{"compound": "Cu2ZnPbS4", "space_group": "Ama2", "system": "using the Cu2ZnGeS4 cell parameters", "method": "r2SCAN meta-GGA", "⟨d_NN⟩ [Å]": 2.248, "average Pb-site bond length (4 nearest neighbors) [Å]": 2.515}
{"compound": "Ti3AlC2", "space_group": "P6_3/mmc", "system": "under biaxial strain of -3% in the (11-20) plane, other dimensions fixed", "method": "r2SCAN meta-GGA", "⟨d_NN⟩ [Å]": 2.176, "shortest C–neighbor distance in the first coordination shell [Å]": 2.032, "longest C bond length in the first coordination shell [Å]": 2.168}